OH-terminated amorphous Al2O3 (7.2 OH nm⁻²), MoO2Cl2 adsorbed on a full inhibitor layer of hexanethiol (bound by HexSH + OH* → C6H13S* + H2O; 4.5 per nm²), less one molecule per cell,, supercell area of 1.11 nm² / r2SCAN+rVV10 (remark: not checked against measurements; includes a rearrangement of the surface; one patch of a glass that a learned potential made; the slab has a lower form) / molecular adsorption energy (negative if bound) -0.55 eV
OH- and NH-terminated β-Si3N4(0001) (6.0 OH/nm², 6.0 NH/nm²), MoF6 adsorbed, supercell area of 1.50 nm² / HSE06-D3(BJ)//r2SCAN+rVV10 (remark: not checked against measurements; includes a surface proton's move; the slab has a lower form) / molecular adsorption energy (negative if bound) -0.59 eV
OH-terminated amorphous SiO2 (4.1 OH nm⁻²), tricarbonyl(trimethylenemethane)ruthenium adsorbed on a full inhibitor layer of trimethoxy(propyl)silane (bound by Si(nPr)(OMe)3 + H* → SiC5H13O2* + CH4O; 2.8 per nm²), less one molecule per cell,, supercell area of 1.45 nm² / optB88-vdW//r2SCAN+rVV10 (remark: not checked against measurements; one patch of a glass that a learned potential made; the slab has a lower form) / molecular adsorption energy (negative if bound) -1.09 eV
bare Ru(0001) surface, H2 adsorbed on a full inhibitor layer of (dimethylamino)trimethylsilane (bound by SiMe3(NMe2) → SiC5H14N* + ½ H2; 1.9 per nm²), supercell area of 1.57 nm² / rev-vdW-DF2//r2SCAN+rVV10 (remark: r2SCAN+rVV10 missed its lab check on layers' densities and losses; includes a rearrangement of the surface; the adsorbed molecule has a nearly broken bond) / molecular adsorption energy (negative if bound) -0.16 eV
bare W(110) surface, bis(diethylamino)silane adsorbed on a full inhibitor layer of butanethiol (bound by BuSH → C4H9* + S* + ½ H2; 2.7 per nm²), supercell area of 1.48 nm² / r2SCAN+rVV10 (remark: not checked against measurements) / molecular adsorption energy (negative if bound) -0.91 eV